DFT results

Q: What does HSE06 hybrid DFT give for SnNSe (P21/c)?
A: The high-frequency relative permittivity is 10.1, the refr. index is 3.18, the linear birefringence is 1.893, the sub-bandgap reflectance is 0.272 and the electronic part of the polarisability (αel) is 15.0 Å³ per formula unit.